{"formula": "Li2Sr6SbAsO12", "sg": "R-3", "case": "-1.6% biaxial strain in the (11-20) plane", "xc": "GGA-PBEsol", "strain energy per atom [meV per atom]": 4.376, "mean in-plane stress (negative in compression) [GPa]": -3.386}
{"formula": "Rb3Y2P3 (rubidium yttrium phosphide)", "sg": "R-3m", "xc": "PET-OMAD-S (machine-learned potential)", "elastic constant C44 [GPa]": 1.72}